{"formula": "SnSi6C7", "sg": "R3m", "xc": "PBEsol", "electron band mass [mₑ]": 0.39}
{"formula": "Sb₃BiSe₂Te₄", "case": "ultrathin sheet", "xc": "PBE", "electron band mass [mₑ]": 0.10}
{"formula": "NaMgBO₃", "sg": "No. 15", "xc": "GLLB-SC", "electron band mass [mₑ]": 0.52}
{"formula": "ordered Hf₀.₅Ti₀.₅O₂", "sg": "No. 7", "case": "under biaxial strain of -0.5% in the (001) plane", "xc": "PBE", "electron band mass [mₑ]": 1.94}
{"formula": "yttrium tantalate", "sg": "No. 115", "xc": "LDA", "remark": "doubtful", "electron band mass [mₑ]": 0.63}
{"formula": "Sc2InAlO6", "sg": "R3", "case": "+2% biaxial strain in the (0001) plane", "xc": "r2SCAN", "electron band mass [mₑ]": 0.50}
{"formula": "SnGe2SiO8", "sg": "Cmm2", "case": "+2% biaxial strain in the (001) plane, other dimensions held", "xc": "vdW-DF-cx", "electron band mass [mₑ]": 0.20}
{"formula": "WMoSe4", "case": "sheet", "xc": "GFN1-xTB (tight binding)", "electron band mass [mₑ]": 0.58}
{"formula": "ordered Cs₀.₅Li₀.₅TaO₃", "sg": "No. 25", "xc": "r2SCAN", "remark": "doubtful", "electron band mass [mₑ]": 0.66}
{"formula": "MgGeO₂", "sg": "No. 99", "xc": "GLLB-SC", "electron band mass [mₑ]": 0.52}
{"formula": "SnO2", "sg": "P3221", "xc": "mBJ", "electron band mass [mₑ]": 0.47, "experiment": "SnO2 (P42/mnm): electron mass = 0.3 m_e (density-of-states)"}
{"formula": "tin(IV) nitride", "sg": "No. 220", "case": "pressure: 15 GPa", "xc": "r2SCAN", "electron band mass [mₑ]": 0.13}
{"formula": "AlSi₂TaO₈", "sg": "No. 119", "xc": "PBEsol", "electron band mass [mₑ]": 1.21}
{"formula": "ordered MoS₀.₅SeTe₀.₅", "sg": "No. 6", "xc": "LDA", "remark": "doubtful", "electron band mass [mₑ]": 0.67}
{"formula": "Ba3ZrTi2O9", "sg": "P4/mmm", "case": "+3% shear strain between [100] and [001]", "xc": "PBEsol", "electron band mass [mₑ]": 0.63}
{"formula": "ordered Hf₀.₇₅Zr₀.₂₅O₂", "sg": "No. 25", "case": "under biaxial strain of +3% in the (010) plane", "xc": "r2SCAN+rVV10", "remark": "doubtful", "electron band mass [mₑ]": 1.14}
{"formula": "ordered MgGe₀.₅Sn₀.₅O₃", "sg": "No. 9", "case": "under biaxial strain of +1% in the (100) plane", "xc": "PBE", "electron band mass [mₑ]": 0.35}
{"formula": "GaAl₆N₇", "sg": "No. 160", "case": "under biaxial strain of +1.5% in the (0001) plane", "xc": "LDA", "electron band mass [mₑ]": 0.38}
{"formula": "BaSrMoWO8", "sg": "I-4", "xc": "r2SCAN", "electron band mass [mₑ]": 2.42}
{"formula": "24R-silicon carbide", "case": "under biaxial strain of +1% in the (0001) plane", "xc": "LDA", "electron band mass [mₑ]": 0.42, "experiment": "unstrained SiC (α, P63mc): electron mass = 0.6 m_e (averaged effective mass)"}
{"formula": "Sc₃YB₂N₆", "sg": "No. 8", "xc": "PBEsol", "electron band mass [mₑ]": 1.27}
{"formula": "ordered In₀.₃₇₅Ga₀.₂₅Al₀.₃₇₅P", "sg": "No. 8", "case": "under biaxial strain of +1.5% in the (001) plane", "xc": "PBEsol", "remark": "doubtful", "electron band mass [mₑ]": 0.12}
{"formula": "ordered W₀.₇₅Mo₀.₂₅Te₂", "sg": "No. 187", "xc": "PBEsol", "electron band mass [mₑ]": 0.46}
{"formula": "2H-YCuO₂", "sg": "No. 194", "case": "pressure: 12 GPa", "xc": "PBEsol", "electron band mass [mₑ]": 0.75}